Task: estimate the r²SCAN result for ZrRe₂B₃ (space group Cmcm, no. 63).
Answer: magnetic moment 0.0 μ_B/atom

Q: What does r²SCAN give for In2SiO5 (space group Pbcm)?
A: The magnetic moment is 0.0 μ_B/atom.

Task: estimate the r²SCAN result for ScGaO₂ (space group P2₁/m, no. 11).
Answer: magnetic moment 0.0 μ_B/atom

Q: What does r²SCAN give for iridium(III) oxide (Ir₂O₃) (space group Pm, no. 6)?
A: The magnetic moment is 0.0 μ_B/atom.